Simulation summary

compound	symmetry	functional	net spin moment [Bohr magnetons per atom]
K2TeI6	P2_1/c	r2SCAN+rVV10	0.00
Cr6O11	P-1	r2SCAN+U	0.82
GdMgSn	I4/mmm	DFT (r2SCAN)	0.00
Cr3Si-type Ti3Pt	-	OFR2	0.00